Computed values

1. ZrTiS₄ (R3̄m): DFT (PBEsol) DOS within ~0.2 eV of E_F 0.409 states/eV per atom
2. CdGeN₂ (R3m): DFT (PBE) DOS within ~0.2 eV of E_F 0.127 states/eV per atom
3. hexagonal TiB₂: SCAN DOS within ~0.2 eV of E_F 0.124 states/eV per atom
4. Co₂NiSi₆ (Immm): DFT-LDA DOS within ~0.2 eV of E_F 0.207 states/eV per atom